CsK3SeS5 (Cm) / optB88-vdW (remark: doubtful: it includes the strain energy of another functional's geometry) / energy relative to the composition-weighted average of CsK3Se6 and CsK3S6 in their Cm forms: -2.359 meV per atom